When CaMnPH [P4/nmm] is calculated with r2SCAN, averaged at 300 K, the mean hole effective mass m_h* is 1.10 mₑ.
When Na2CuSb [Cmcm] is calculated with r2SCAN+rVV10, averaged at 300 K, the mean hole effective mass m_h* is 0.58 mₑ.
When KMnSb [P4/nmm] is calculated with r2SCAN+rVV10, averaged at 300 K, the mean hole effective mass m_h* is 0.77 mₑ.
We ran r2SCAN+rVV10, averaged at 300 K on Mg₂P₂Se₆ [R3̄, no. 148] and found that its mean hole effective mass m_h* is 0.97 mₑ.
We ran a calculation of effective masses (r2SCAN on HSE06's structure, without spin-orbit coupling) on Ba₄TiSn₃O₁₂ [Im3̄m, no. 229] and found that its mean hole effective mass m_h* is 2.08 mₑ, its electron DOS mass is 0.35 mₑ, its smallest principal value of the conduction-band effective mass tensor is 0.36 mₑ, its maximum directional electron effective mass is 0.36 mₑ, its splitting between the lowest and next conduction bands at the conduction band minimum is 0.57 eV and its density of states effective mass of holes m_dh is 5.91 mₑ.
We ran r2SCAN, averaged at 300 K on CaZn2N2 [P-3m1] and found that its mean hole effective mass m_h* is 0.73 mₑ.
We ran r2SCAN+D4, averaged at 300 K on NbSBr [R3m, no. 160] and found that its mean hole effective mass m_h* is 0.91 mₑ.
We ran r2SCAN+rVV10, averaged at 300 K on Cr₂SeSCl₂ [Pmm2, no. 25] and found that its mean hole effective mass m_h* is 0.61 mₑ.